DFT results

r²SCAN molecular dynamics predicts that the recoil ejection of F from the surface of monoclinic-phase HfO₂ (1̄11), bare prior to replacing O with 2 F (0.8 per square nanometre) (kick along the outward normal to the F atom, which has 3 F-Hf bonds to the surface and is outermost, 1.31 nm² cell at 0 K, one trajectory after a recoil of 7.889 eV) has a displacement of F along the outward surface normal after 6.15 fs of 0.54 Å, a displacement of F along the outward surface normal after 12.93 fs of 1.07 Å, a displacement of F along the outward surface normal after 19.24 fs of 1.52 Å, a displacement of F along the outward surface normal after 27.68 fs of 2.05 Å, a displacement of F along the outward surface normal after 37.01 fs of 2.58 Å and a displacement of F along the outward surface normal after 45.41 fs of 3.02 Å. r²SCAN molecular dynamics predicts that the recoil ejection of F from the surface of hydrogen-terminated silicon (111) surface (one H per topmost atom) after uptake of 5.2 HF per square nanometer (kick along the outward normal to the F atom, which has 1 F-Si bond to the surface and is outermost, 1.15 nm² cell at 0 K, one trajectory after a recoil of 8.741 eV) has a displacement of F along the outward surface normal after 71.68 fs of 3.53 Å.